Calculations on the (111) surface of cubic V (Im$\bar{3}$m, cubic) (12.0 Å film) with MEAM (force field) yield an E$_{surf}$ of 2.72 J/m^2. In experiments on V (bcc, Im-3m), the mean surface energy is 2.5 J/m².
With MACE-MPA-0 (machine-learned potential), we obtain for the (10$\bar{1}$0) surface of trigonal Zr$_3$RuZn$_2$ (P$\bar{3}$m1, trigonal) (15.9 Å film) an E$_{surf}$ of 1.64 J/m^2.
Calculations on the (010) surface of orthorhombic HfIn$_2$ (Cmmm, orthorhombic) (13.5 Å film) with HSE06 hybrid DFT (remark: doubtful: it includes the strain energy of another functional's geometry) yield an E$_{surf}$ of 1.19 J/m^2.
Calculations on the (100) surface of orthorhombic Sr$_2$PbGe$_2$ (Cmmm, orthorhombic) (8.1 Å film) with rev-vdW-DF2 (remark: doubtful: it includes the strain energy of another functional's geometry) yield an E$_{surf}$ of 0.81 J/m^2.
With r2SCAN+D3(BJ)-ATM, we obtain for the (100) surface of CaMg2Cu2 (I4/mmm) (6.2 Å film) an E$_{surf}$ of 1.02 J/m^2.
Calculations on the (100) surface of tetragonal BeZn$_4$S$_5$ (I$\bar{4}$m2, tetragonal) (5.6 Å film) with DFT (PBEsol) yield an E$_{surf}$ of 0.60 J/m^2.
Calculations on the (001) surface of monteponite (CdO) (11.8 Å film) with SOGGA yield an E$_{surf}$ of 0.70 J/m^2. In the lab, CdO (Fm-3m) shows a mean surface energy of 0.5 J/m² (rough surface enthalpy from heat of dissolution of powder, heat of solution calorimetry).
Calculations on the (100) surface of monoclinic Cu$_4$Al (P2$_1$/m, monoclinic) (8.4 Å film) with HSE06 hybrid DFT (remark: doubtful: it includes the strain energy of another functional's geometry) yield an E$_{surf}$ of 1.56 J/m^2.